Computed values

| crystal | case | theory | remark | ΔE_seg, most stable site, referenced to the like site in bulk CoSi₂ (negative for binding) [eV] |
|---|---|---|---|---|
| Cl substituting for Si at the Σ11 (113)[1-10] symmetric tilt grain boundary in fluorite CoSi2 | 1.07 solute atoms per nm² | RPBE | not checked against measurements | -1.12 |